Computed values

Compound; Space group; System; Functional; Remark; Result
cubic Cu; Fm-3m, no. 225; compression ∥ [111], all other σij = 0; DFT (r2SCAN); past the first instability in r2SCAN; "relative volume change at 14% compressive strain -1.5 %; relative volume change at 16% compressive strain -0.3 %; relative volume change at 18% compressive strain 1.0 %; relative volume change at 20% compressive strain 2.8 %"
cubic Mo; Im-3m, no. 229; relaxed shear on the (112) plane in the [-1-11] direction at a fixed hydrostatic pressure of −2 GPa, stress and strain measured from equilibrium at that pressure; DFT (r2SCAN); -; "relative volume change at 1.4% shear strain 0.0 %; relative volume change at 3.5% shear strain 0.1 %; relative volume change at 7% shear strain 0.2 %; relative volume change at 10.5% shear strain 0.4 %; relative volume change at 14% shear strain 0.8 %; relative volume change at 15.8% shear strain 0.9 %"
hexagonal SiC; P63mc, no. 186; 4H polytype, uniaxial strain perpendicular to (11-20), fixed lateral lattice parameters; DFT (r2SCAN); -; "volumetric strain at a tensile strain of 18% 18.0 %; volumetric strain at a tensile strain of 21% 21.0 %; volumetric strain at a tensile strain of 24% 24.0 %; volumetric strain at a tensile strain of 27% 27.0 %; volumetric strain at a tensile strain of 30% 30.0 %; volumetric strain at a tensile strain of 33% 33.0 %"